* Ca2Ni4GeSi3 [P-4m2]: r2SCAN B$_{0}$ 117 GPa